DFT results

## Zr3SnO8 (space group #215)
r²SCAN results
magnetic moment: 0.00 μB per atom

## LiRhSn4 (space group #140)
r2SCAN+rVV10 results
magnetic moment: 0.00 μB per atom

## half-Heusler ZrPtSn
r2SCAN+rVV10 results
magnetic moment: 0.00 μB per atom

## Ca2MnPd7P3 (space group #119)
r²SCAN results
remark: the magnetic order is undecided
magnetic moment: 0.00 μB per atom

## 1:2 ordered perovskite Ba3MgNb2O9
r2SCAN+rVV10 results
magnetic moment: 0.00 μB per atom

## TaCu (space group #129)
r²SCAN results
magnetic moment: 0.00 μB per atom

## Au3In20MoSe32 (space group #8)
r2SCAN+rVV10 results
magnetic moment: 0.00 μB per atom

## NiAs-type ZrTe
r2SCAN+D4 results
magnetic moment: 0.00 μB per atom